DFT results

compound; space group; system; theory; remark; result
tetragonal ScZrCu₂; P4/mmm, No. 123; (110) surface, 6.8 Å film; DFT-PBEsol; -; "avg. NN distance r_NN 2.686 Å; film thickness t from the outermost nuclear positions 4.754 Å; minimum distance between any two atoms 2.635 Å"
tetragonal Ti₂Mo₂CN; I4̄m2, No. 119; (100) surface, 8.5 Å film; DFT-PBE; -; "avg. NN distance r_NN 2.024 Å; film thickness t from the outermost nuclear positions 6.776 Å; minimum distance between any two atoms 1.975 Å"
rhombohedral NiPt; R3̄m, No. 166; (101̄0) surface, 3.8 Å film; DFT (LDA); -; "avg. NN distance r_NN 2.450 Å; film thickness t from the outermost nuclear positions 2.757 Å; minimum distance between any two atoms 2.354 Å"
Pb2SnSeTe2; P-3m1; (10-10) surface, 3.9 Å film; DFT-PBE; -; "avg. NN distance r_NN 2.938 Å; film thickness t from the outermost nuclear positions 2.143 Å; minimum distance between any two atoms 2.889 Å"
tetragonal ZrNi₄As₂; P4₂/mnm, No. 136; (001) surface, 5.6 Å film; DFT-PBEsol; -; "avg. NN distance r_NN 2.362 Å; film thickness t from the outermost nuclear positions 4.035 Å; minimum distance between any two atoms 2.263 Å"
monoclinic NbWS₄; Pm, No. 6; two-dimensional crystal, 1 layer; PBE+D3(BJ); -; "avg. NN distance r_NN 2.422 Å; separation of the outermost nuclei along the surface normal 3.160 Å; lattice parameter a 3.241 Å; cell length b 5.626 Å"
cubic YN; Fm3̄m, No. 225; (001) surface, 12.1 Å film; DFT (LDA); -; "avg. NN distance r_NN 2.329 Å; film thickness t from the outermost nuclear positions 9.506 Å; minimum distance between any two atoms 2.297 Å"
NbC; -; (110) film, about 13 Å thick, with V for the outermost Nb; DFT-PBEsol; -; "avg. NN distance r_NN 2.117 Å; separation of the outermost nuclei along the surface normal 10.82 Å; d_NN between a substituted site and the rest of the film 1.966 Å"
monoclinic Hf₄PtCd; C2/m, No. 12; (100) surface, 5.6 Å film; DFT-PBEsol; -; "avg. NN distance r_NN 2.827 Å; film thickness t from the outermost nuclear positions 3.437 Å; minimum distance between any two atoms 2.806 Å"
rhombohedral ordered Sc₀.₅In₀.₅N; R3̄m, No. 166; (112̄0) surface, 4.9 Å film; DFT (r2SCAN); -; "avg. NN distance r_NN 2.186 Å; film thickness t from the outermost nuclear positions 3.276 Å; minimum distance between any two atoms 2.088 Å"
Sc2GaN3; Immm; (010) surface, 8.9 Å film; DFT-PBEsol; -; "avg. NN distance r_NN 2.150 Å; film thickness t from the outermost nuclear positions 6.735 Å; minimum distance between any two atoms 2.121 Å"
trigonal Si₃CGe₂; P3m1, No. 156; (112̄0) surface, 5.5 Å film; DFT-PBEsol; -; "avg. NN distance r_NN 2.157 Å; film thickness t from the outermost nuclear positions 4.751 Å; minimum distance between any two atoms 1.838 Å"
cubic ZnTe; -; (110) surface, 6.4 Å film; DFT-PBEsol; -; "avg. NN distance r_NN 2.584 Å; film thickness t from the outermost nuclear positions 4.632 Å; minimum distance between any two atoms 2.571 Å"
zinc-blende InP; F4̄3m, No. 216; (110) surface, 16.9 Å film; DFT-PBE; -; "avg. NN distance r_NN 2.559 Å; film thickness t from the outermost nuclear positions 15.20 Å; minimum distance between any two atoms 2.536 Å"
tetragonal Ti₄CS; I4̄m2, No. 119; (100) surface, 4.5 Å film; DFT-PBE; -; "avg. NN distance r_NN 2.156 Å; film thickness t from the outermost nuclear positions 3.514 Å; minimum distance between any two atoms 2.055 Å"
frohbergite (FeTe₂); -; (010) surface, 12.2 Å film; DFT (LDA); doubtful; "avg. NN distance r_NN 2.456 Å; film thickness t from the outermost nuclear positions 11.11 Å; minimum distance between any two atoms 2.374 Å"
rock-salt SnAs; Fm-3m; (110) surface, 6.1 Å film; DFT-PBEsol; -; "avg. NN distance r_NN 2.810 Å; film thickness t from the outermost nuclear positions 3.915 Å; minimum distance between any two atoms 2.807 Å"
BaHfO2; R3m; (11-20) surface, 7.4 Å film; DFT-PBE; -; "avg. NN distance r_NN 2.123 Å; film thickness t from the outermost nuclear positions 6.568 Å; minimum distance between any two atoms 1.913 Å"
orthorhombic Ti₂Pd₃; Cmcm, No. 63; (001) surface, 4.6 Å film; DFT-PBE; -; "avg. NN distance r_NN 2.535 Å; film thickness t from the outermost nuclear positions 2.301 Å; minimum distance between any two atoms 2.521 Å"
In2GaNAs2; Imm2; (100) surface, 7.7 Å film; DFT-PBEsol; -; "avg. NN distance r_NN 2.175 Å; film thickness t from the outermost nuclear positions 6.676 Å; minimum distance between any two atoms 1.891 Å"
PtNi2; -; (001) film, about 12 Å thick ({110} on the underlying cubic axes), with Cu for the outermost Ni; DFT-PBEsol; -; "avg. NN distance r_NN 2.532 Å; separation of the outermost nuclei along the surface normal 10.25 Å; d_NN between a substituted site and the rest of the film 2.535 Å"
hexagonal Mo₃InTe₃; P6₃/m, No. 176; (0001) surface, 11.4 Å film; DFT-PBEsol; -; "avg. NN distance r_NN 2.769 Å; film thickness t from the outermost nuclear positions 9.305 Å; minimum distance between any two atoms 2.460 Å"
NiAs-type CrSb; -; (112̄0) surface, 4.0 Å film; DFT-PBE; -; "avg. NN distance r_NN 2.706 Å; film thickness t from the outermost nuclear positions 2.918 Å; minimum distance between any two atoms 2.706 Å"
Pd2Ni3; Immm; (001) surface, 20.3 Å film; DFT-PBE; -; "avg. NN distance r_NN 2.500 Å; film thickness t from the outermost nuclear positions 18.67 Å; minimum distance between any two atoms 2.414 Å"